First-principles data

PBE+D3(BJ) gives a sheet of SnSb2Se2Te2 (two layers, parallel, Te over Sn) an interlayer binding energy Eb of the two sheets of 0.396 J/m².
PBE+D3(BJ) predicts that ordered Hf0.5Zr0.5S2 [P-3m1, trigonal] (1 + 1 superlattice) has an average volume per atom of 22 Å^3/atom.
LDA predicts that an isolated sheet of S2 W1 has an IP of 5.9 eV.
rev-vdW-DF2 predicts that a sheet of Bi2S3 has a ΔEf of -0.4 eV atom⁻¹.
SevenNet-l3i5 (machine-learned potential) predicts that La1 Nb1 O8 Sc1 Ta1 [Cm, monoclinic] (1 + 1 superlattice) has a B0 of 80 GPa.
PET-OMat-S+D3(BJ) (machine-learned potential) gives ordered BeBr1.5Cl0.5 [Cm, monoclinic] an average volume per atom of 25 Å^3/atom.
PBEsol predicts that Cd3 Hg1 S1 Se1 Te2 [P3m1, trigonal] (2 + 2 superlattice) has a ΔEf of -0.4 eV atom⁻¹.
EAM (force field) predicts that Fe2 Ni1 Pd1 [P4/mmm, tetragonal] has an average volume per atom of 12 Å^3/atom.
PBEsol predicts that ordered GaSb0.25As0.75 [P3m1, trigonal] has a ΔEf of -0.2 eV atom⁻¹.
PBE predicts that O6 Ru1 Sn2 Zr1 [R3m, rhombohedral] has an average volume per atom of 14 Å^3/atom.
WC gives Mg3AsP [P3m1] (1 + 1 superlattice) an electron effective mass m* of 0.33 mₑ.
PBEsol predicts that FeCoPdNi [Pmmm] has a lattice constant a of 3.561 Å, a cell parameter along the b axis of 3.581 Å, a unit cell dimension c of 3.693 Å, a ρ of 9.868 g/cm^3, an average nearest-neighbor distance of 2.525 Å and an average distance d_avg from Fe to the 12 nearest atoms of 2.554 Å.
PET-MAD-S 1.6 (machine-learned potential) gives TaMoAs2 [P21/m] a B0 of 137 GPa.
PBEsol predicts that Al1 Cd1 Ga1 S4 [P2, monoclinic] (2 + 2 superlattice) has an electron effective mass m* of 0.23 mₑ.
LDA gives WSiC2 [I-42d] (remark: doubtful: it includes the strain energy of another functional's geometry) a ΔEf of 0.4 eV atom⁻¹.
HSE06@PBE gives a sheet of GaTe (two layers, turned 180°, Te over Ga) a calculated lowest direct bandgap of 1.947 eV.